Computed values

crystal & system & functional & remark & result \\
\hline
hydroxylated α-cristobalite SiO2(101) (single silanols, 4.9 OH/nm²) & reaction O-As(NMe2)2* + H2O → O-As(NMe2)(OH)* + HNMe2 (co-reactant's ligand exchange; following O-H* + As(NMe2)3 → O-As(NMe2)2* + HNMe2; the grafted As is bonded to one O of the surface), 1.63 nm² cell & transition-state theory on HSE06-D3(BJ)//r2SCAN+rVV10 with a ωB97M-V cluster correction & r2SCAN+rVV10 missed its lab check on barriers & log10 of the gas-surface reaction rate per available site (s⁻¹) at a reactant partial pressure of 1 Torr and 100 °C -5.2; log10 of the gas-surface reaction rate per available site (s⁻¹) at a reactant partial pressure of 1 Torr and 200 °C -3.7; log10 of the gas-surface reaction rate per available site (s⁻¹) at a reactant partial pressure of 1 Torr and 300 °C -2.7; log10 of the gas-surface reaction rate per available site (s⁻¹) at a reactant partial pressure of 1 Torr and 400 °C -2.0; decadic logarithm of the unimolecular rate constant (s⁻¹) for reaction of the adsorbed complex at 100 °C -3.7; decadic logarithm of the unimolecular rate constant (s⁻¹) for reaction of the adsorbed complex at 200 °C -0.3 \\
Ge(100)-(2×1), SH + H on every dimer, non-alternating (all SH on the same side of the dimer row) & reaction S-H* + AlMe3 → S-AlMe2* + CH4 (first ligand exchange), 1.28 nm² cell & transition-state theory on ωB97M-V//r2SCAN+rVV10 & r2SCAN+rVV10 missed its lab check on barriers & log10 of the rate in s⁻¹ per unoccupied site for gas-phase reactant at 1 Torr crossing the barrier at 100 °C -0.1; log10 of the rate in s⁻¹ per unoccupied site for gas-phase reactant at 1 Torr crossing the barrier at 200 °C -0.3; log10 of the rate in s⁻¹ per unoccupied site for gas-phase reactant at 1 Torr crossing the barrier at 300 °C -0.3; log10 of the rate in s⁻¹ per unoccupied site for gas-phase reactant at 1 Torr crossing the barrier at 400 °C -0.3; log k (base 10, s⁻¹) referenced to the adsorbed state, T = 100 °C 3.2; log k (base 10, s⁻¹) referenced to the adsorbed state, T = 200 °C 5.2 \\